C-type scandia / M05 / calculated widest gap in the density of states around E_F: 6.648 eV / calculated HOMO-LUMO gap: 6.648 eV; vs experimental value: band gap = 6.0 eV (cubic)